First-principles data

* tetragonal Ag4CuZn5(110) (space group P4/mmm), 6.3 Å thick layer: HISS work function Φ 4.47 eV
* monoclinic WMo10(100) (space group C2/m), 9.5 Å thick layer: r²SCAN work function Φ 4.30 eV
* hexagonal perovskite barium nickel trioxide, beryllium at the oxygen position, 1 out of 18: r²SCAN total spin magnetic moment of the cell 2 μB, largest local spin magnetic moment μ_spin 0.502 μB
* Sb2Se (space group P-3m1), neutral Se interstitial, 36-atom cell: r²SCAN+D3(BJ)-ATM+SOC calculated E_LUMO − E_HOMO 0.000 eV